DFT results

Compound, Symmetry, System, Functional, Remark, Hafnium-177 hyperfine interaction tensor eigenvalue closest to zero [MHz], Intermediate-magnitude principal value of the ¹⁷⁷Hf hyperfine tensor [MHz], ¹⁷⁷Hf A-tensor eigenvalue of largest magnitude [MHz]
monoclinic hafnium dioxide, P2₁/c, "Ba_Hf, charge -1, spin 1/2, about C1 symmetry, nucleus: Hf with 7 O at 2.00 to 2.75 Å, 2.75 Å from the atom with the most spin", DFT-HSE06, this charge is never the stable one; the isotropic part lacks core polarization, -14.7, -15.5, -15.8
ordered Hf₀.₅Zr₀.₅O₂, Pc, "W_Hf–N_O pair, polar orthorhombic phase, Hf and Zr in alternate (001) planes, charge 0, spin 1/2, on the O site with 2 Hf and 1 Zr at a mean 2.11 Å, about C1 symmetry, nucleus: Hf with 7 O at 2.02 to 2.31 Å, 3.77 Å from the atom with the most spin", DFT-HSE06, hardly checked against measurements for such a metal; the isotropic part lacks core polarization, 2.38, 2.67, 4.60